compound; case; theory; remark; result
the aqueous cleavage of the P-O bond of PO(OH)2-OPO(OH)2 (a cluster model of phosphosilicate glass) by F⁻; 3 further explicit waters, etchant at 1 mol/L, associative path; ωB97M-V/C-PCM//B3LYP-D4; "this method missed its lab check; the change with temperature is unreliable"; lg(k/s⁻¹) per bond from Eyring theory at 80 °C and c(etchant) = 1 mol/L -0.3
OH⁻/N(CH3)4⁺-driven aqueous cleavage of the Si-N bond in the SiO_xN_y model cluster Si(OSiH3)3-NHSiH3; associative mechanism, 3 additional explicit waters, preformed etchant complex at 1 mol/L; ωB97M-V/C-PCM//B3LYP-D4; "this method missed its lab check; the change with temperature is unreliable; ωB97M-V's Si-N barriers are far below those from measured etch rates"; base-10 logarithm of the per-bond Eyring rate in s⁻¹ at 80 °C and a pre-associated etchant concentration of 1 mol L⁻¹ 5.2